First-principles data

When ZnEt2 adsorbed on 4H-SiC(0001), with one OH on each top Si atom (adsorbed as the whole molecule, 0.56 per square nanometre) is calculated with RPBE-D3//r2SCAN+rVV10 (remark: not checked against measurements; an idealized termination), the adsorption energy (negative if bound) is -0.51 eV.
We ran r2SCAN+rVV10 on the etch step *InF2 + HF(g) → *InF2-F + H (on 1 As) (HF splitting its H-F bond; once the site has reacted with 2 HF) on clean In0.5Ga0.5As(110) (simulation cell with a 1.46 nm² cross-section parallel to the surface) (remark: the alloy is an ordered stand-in) and found that its zero-point correction to the reaction energy (from the separated reactants to the product) is 0.00 eV.
We ran r2SCAN+rVV10 on GaN:Nd (33.3 cat%), layered hexagonal structure with the layers fixed flat (zero pressure, one Ga32Nd16N48 SQS) and found that its effective coordination number of Ga is 3.5, its mean bond length of Ga is 1.958 Å, its effective coordination number of Nd is 4.3, its mean bond length of Nd is 2.347 Å, its effective coordination number of N is 2.9 and its mean bond length of N is 1.997 Å.
We ran HSE06 on r2SCAN geometries on a Ga atom (bonded to 4 O; 3.35 Å from the defect) at an O vacancy holding two H (charge 0; as two H on metals; the missing O was bonded to 3 In and 1 Zn; nearest metals In at 1.8 Å, Zn at 2.0 Å, In at 2.2 Å, In at 2.6 Å and Ga at 3.5 Å) in amorphous InGaZnO4 (remark: such values missed their lab check; a learned potential made the glass; includes a lasting rearrangement of the glass; the sign means little, as η is near 1) and found that its quadrupole coupling C_Q of ⁷¹Ga is -10.1 MHz.